First-principles data

Calculations on Ba3MgGe2 (Ibam, No. 72) with LAK (remark: doubtful: it includes the strain energy of another functional's geometry) yield a formation enthalpy of -0.4 eV/atom.
Calculations on TiCu2Ge (P4/mmm) with SevenNet-l3i5 (machine-learned potential) yield a formation enthalpy of -0.2 eV/atom.
With SOGGA, we obtain for Rh4Ag5 (I4/mmm, No. 139) (remark: doubtful: it includes the strain energy of another functional's geometry) a formation enthalpy of 0.3 eV/atom.
Calculations on LaRhAsF (P4/nmm) with PBEsol yield a formation enthalpy of -2.1 eV/atom.
Calculations on Mn10B4GaGe (I422, No. 97) with r2SCAN yield a formation enthalpy of -0.3 eV/atom.
With PBEsol, we obtain for BaCrO4 (I41/a, No. 88) a formation enthalpy of -2.5 eV/atom. Measurements on BaCrO4 (Pnma) find a formation enthalpy of -1428 kJ/mol, or -2.4667 eV/atom (298 K).
With PBEsol, we obtain for CsRbK2Pt2Te4 (C2, No. 5) a formation enthalpy of -0.8 eV/atom.
With PBEsol, we obtain for KSrBrI2 (Cmcm, No. 63) a formation enthalpy of -1.9 eV/atom.
Calculations on InAl2P3 (C2/m, No. 12) with PET-OMAD-S (machine-learned potential) yield a formation enthalpy of -0.2 eV/atom.
With LDA, we obtain for Y2C3N6 (C2/m) (remark: doubtful: it includes the strain energy of another functional's geometry) a formation enthalpy of -1.0 eV/atom.
With PBEsol, we obtain for V4Co5 (I4/mmm) a formation enthalpy of -0.2 eV/atom.
Calculations on NaRhF6 (Fm-3m) with r2SCAN+rVV10 (remark: doubtful: it includes the strain energy of another functional's geometry) yield a formation enthalpy of -2.0 eV/atom.